Computed values

polar orthorhombic (Pca21) HfO2 with In on 6.25% of the cation sites and compensating vacancies on 1.56% of the O sites ((001) thin film, in-plane biaxial strain +2%, one Hf30In2O63 quasirandom supercell, homogeneous ferroelectric switching with the path passing through the tetragonal polymorph) was studied in r²SCAN+rVV10 (remark: not checked against measurements; the tetragonal structure is no minimum here, so the path may pass by others), where its energy difference between the reversed and initial states at fixed dopant positions equals 0.3 meV per formula unit and its ferroelectric polarization P_s along c, half of the total reversal 2P_s equals 43.3 μC/cm².